second transition state in the aqueous cleavage of the Ti-N bond of Ti(OOH)(OH)2-NHTi(OH)3 (a cluster model of titanium nitride in peroxide) by H2O2 (keeping its O-O bond), 3 further explicit waters, etchant at 1 mol/L, a path on which the metal first binds the new group; at this point: H transfer by ωB97M-V/SMD//B3LYP-D4 => Wiberg bond index (WBI) for the Ti-N bond to the departing group 0.61, net atomic charge of the titanium centre from intrinsic atomic orbitals 1.46 e, intrinsic atomic orbital (IAO) charge of the departing nitrogen -0.93 e
intermediate in the aqueous cleavage of the Ti-N bond of Ti(OH)3-NHTi(OH)3 (a cluster model of the oxidised surface of a nitride of Ti) by HF with H3O⁺, 3 further explicit waters, etchant at 1 mol/L, its parts already together, a path on which the metal first binds the new group; at this point: with the bond whole and a new group other than water on the metal by ωB97M-V/SMD//B3LYP-D4 => Wiberg bond index (WBI) for the Ti-N bond to the departing group 0.56